Q: What does the RPA on a second structure type (on r²SCAN's orbitals) give for NbCoSn half-Heusler?
A: The random phase approximation (RPA) energy difference, ZrBeSi prototype minus this structure is 245 meV/atom and the absolute RPA energy difference relative to the ZrBeSi-type structure is 245 meV/atom.

Q: What does the RPA on a second structure type (on r²SCAN's orbitals) give for LiAlSi (F-43m)?
A: The random phase approximation (RPA) energy difference, ZrBeSi prototype minus this structure is 195 meV/atom and the absolute RPA energy difference relative to the ZrBeSi-type structure is 195 meV/atom.

Task: estimate the the RPA on a second structure type (on r²SCAN's orbitals) result for half-Heusler MgCuBi (#216).
Answer: random phase approximation (RPA) energy difference, ZrBeSi prototype minus this structure 214 meV/atom

Q: What does the RPA on a second structure type (on r²SCAN's orbitals) give for half-Heusler ScNiBi (#216)?
A: The random phase approximation (RPA) energy difference, ZrBeSi prototype minus this structure is 271 meV/atom.

Task: estimate the the RPA on a second structure type (on r²SCAN's orbitals) result for half-Heusler VRuSb (F-43m).
Answer: random phase approximation (RPA) energy difference, ZrBeSi prototype minus this structure 495 meV/atom and absolute RPA energy difference relative to the ZrBeSi-type structure 495 meV/atom

Q: What does the RPA on a second structure type (on r²SCAN's orbitals) give for cubic ZrRhBi (#216)?
A: The random phase approximation (RPA) energy difference, ZrBeSi prototype minus this structure is 302 meV/atom and the absolute RPA energy difference relative to the ZrBeSi-type structure is 302 meV/atom.

Task: estimate the the RPA on a second structure type (on r²SCAN's orbitals) result for cubic MgPdTe (#216).
Answer: random phase approximation (RPA) energy difference, ZrBeSi prototype minus this structure 288 meV/atom and absolute RPA energy difference relative to the ZrBeSi-type structure 288 meV/atom

Q: What does the RPA on a second structure type (on r²SCAN's orbitals) give for half-Heusler ScNiSb?
A: The random phase approximation (RPA) energy difference, ZrBeSi prototype minus this structure is 252 meV/atom.

Task: estimate the the RPA on a second structure type (on r²SCAN's orbitals) result for half-Heusler YNiSb.
Answer: random phase approximation (RPA) energy difference, ZrBeSi prototype minus this structure 95 meV/atom and absolute RPA energy difference relative to the ZrBeSi-type structure 95 meV/atom

Q: What does the RPA on a second structure type (on r²SCAN's orbitals) give for half-Heusler ZrPdSn?
A: The random phase approximation (RPA) energy difference, ZrBeSi prototype minus this structure is 111 meV/atom and the absolute RPA energy difference relative to the ZrBeSi-type structure is 111 meV/atom.